DFT results

LaFe4P12 (Im-3), -2.4% uniaxial strain along [111], other dimensions held by PBE -> average nearest-neighbour interatomic distance 2.277 Å, minimum first-shell coordination distance d$_{min}$ of P 2.226 Å, maximum first-shell P–neighbour separation r$_{max}$ 2.366 Å
Pd$_3$Ni$_4$ (R3m, no. 160), spins ferromagnetic by PBEsol -> near-Fermi-level density of states (DOS, window half-width ≈ 0.4 eV) 1.504 states/eV per atom, spin polarization around the Fermi energy -56.45 %, maximum local spin moment 0.793 μB
NiAl7 (C2/m), -2.25% biaxial strain in the (001) plane by r2SCAN -> atomic volume 14.5 A^3/atom
TaNiSi$_2$ (Pmn2$_1$, no. 31) by r2SCAN -> near-Fermi-level density of states (DOS, window half-width ≈ 0.2 eV) 0.401 states/eV per atom
Nb$_2$W$_2$S$_5$TeSe$_2$ (Pm, no. 6), +2.25% shear strain between [010] and [100] by GFN1-xTB (tight binding) (remark: doubtful: it relaxed to a cell whose proportions differ from the given one's by over 8%) -> near-Fermi-level density of states (DOS, window half-width ≈ 0.4 eV) 0.454 states/eV per atom, strain energy E$_s$ 1.282 meV/atom, shear stress τ 1.071 GPa
BiSbSe$_2$Te (R3m, no. 160), +2.4% biaxial strain in the (0001) plane by PBE+D3(BJ) -> atomic volume 29.5 A^3/atom
RuCoPt2Si8 (P4mm) by MACE-MPA-0 (machine-learned potential) -> atomic volume 15.2 A^3/atom
Ge2PBr, sheet, -2.4% biaxial strain in its plane by LDA -> ionization potential 5.77 eV
GeSn$_5$N$_8$ (Pm, no. 6), +1% biaxial strain in the (001) plane by PBE -> strain energy E$_s$ 1.516 meV/atom, mean in-plane stress σ$_∥$ (positive = tensile) 1.488 GPa
Zn5Se4Te (I-4m2) by r2SCAN (remark: doubtful: it includes the strain energy of another functional's geometry) -> ΔH$_f$ -0.77 eV/atom
rocksalt GeS, at 5 GPa by r2SCAN -> a-axis lattice constant 5.275 Å, calculated density 4.738 g/cm^3, average nearest-neighbour interatomic distance 2.637 Å, minimum first-shell coordination distance d$_{min}$ of S 2.637 Å, maximum first-shell S–neighbour separation r$_{max}$ 2.637 Å, volume change -6.210 % [expt.: GeS (amorphous) at ambient pressure: density = 3.31 g/cm³ (freshly precipitated powder)]
TaNb3S8 (P2/m), -0.75% biaxial strain in the (001) plane by GFN1-xTB (tight binding) (remark: doubtful: this method may have relaxed the cell to another structure than the given one) -> near-Fermi-level density of states (DOS, window half-width ≈ 0.4 eV) 1.126 states/eV per atom, strain energy E$_s$ 0.840 meV/atom, mean in-plane stress σ$_∥$ (positive = tensile) -1.245 GPa
PdNiSi (P$\bar{6}$2m, no. 189), +1.5% uniaxial strain along [0001] by PET-OMat-S (machine-learned potential) -> strain energy E$_s$ 0.693 meV/atom, uniaxial tensile stress (negative in compression) 1.213 GPa
NbSi$_2$C$_3$ (I$\bar{4}$m2, no. 119) by PBE (remark: doubtful: it includes the strain energy of another functional's geometry) -> ΔH$_f$ 0.08 eV/atom
Ge$_4$NH$_4$Br, 2D form by PBEsol -> theoretical E$_{gap}$ 1.32 eV
TiSi5N8 (I-4) by PBEsol (remark: doubtful: it includes the strain energy of another functional's geometry) -> ΔH$_f$ -1.33 eV/atom